| compound | symmetry | lab value | functional | heat of formation [eV/atom] |
|---|---|---|---|---|
| AuAgPdLa | R3m | - | r2SCAN | -0.61 |
| Ga₄PtPd₃Y₂ | P4̄m2 | - | r2SCAN | -0.88 |
| InAgZr₂ | P4/mmm | - | r2SCAN | -0.22 |
| TlAgNpCl6 | P-31c | - | r2SCAN+U | -1.58 |
| NpCr2Si2C | P4/mmm | - | r2SCAN | -0.39 |
| Ba₈As₂P₃ | Cmmm | - | r2SCAN+rVV10 | -1.21 |
| Zn₂PtNi₅ | Cmmm | - | r2SCAN | -0.17 |
| Ag₃YS₃ | R3̄ | - | r2SCAN | -0.92 |
| SnF₃ | C2/c | - | r2SCAN | -2.60 |
| CuIr₃Rh₄ | C2/m | - | r2SCAN | -0.01 |
| germanium oxide | R32 | GeO2 (phase not stated): formation enthalpy = -538 kJ/mol, or -1.86 eV/atom (298 K) | r2SCAN | -1.70 |
| Cu₆Pd₆Ca | Immm | - | r2SCAN | -0.26 |
| Fr₂C₂O₄·H₂O | C2/c | - | r2SCAN | -1.47 |
| NpRb₅S₆ | C2/m | - | r2SCAN+rVV10 | -1.30 |
| Pb₂K₂Te₂Se | C2/m | - | r2SCAN+rVV10 | -0.77 |
| EuBaAsI | R3m | - | r2SCAN+rVV10 | -1.70 |
| PtV₂Ta | P4₂/mmc | - | r2SCAN | -0.44 |
| Ga₈Cu₃Mg₃ | Immm | - | r2SCAN | -0.13 |
| AlZn₃Ca | I4mm | - | r2SCAN | -0.25 |
| HgPuI2 | R3m | - | r2SCAN+rVV10 | -0.95 |
| CaCs₆S₄ | P6₃mc | - | r2SCAN+rVV10 | -1.50 |
| BeTl₂Cl₄ | P2₁/m | - | r2SCAN+rVV10 | -1.48 |
| Ni3Rh4 | Immm | - | r2SCAN | 0.04 |
| Nb₂BP | P6₃/mmc | - | r2SCAN | -0.94 |
| NpTlNa₂S₄ | P2/m | - | r2SCAN | -1.30 |
| MoNiIr | P21/m | - | r2SCAN | -0.21 |
| NiZr₃P₂ | Pnma | - | r2SCAN | -1.24 |
| Pt₃ScSr₂As₄ | P4̄m2 | - | r2SCAN | -1.04 |
| W₄LaO₁₂ | Im3̄m | - | r2SCAN+U | -2.42 |
| GaZn₂Sr₂ | C2/m | - | r2SCAN | -0.33 |
| half-Heusler ScNiBi | F-43m | - | r2SCAN | -0.70 |
| RbZnPuTe3 | Cmcm | - | r2SCAN+rVV10 | -1.15 |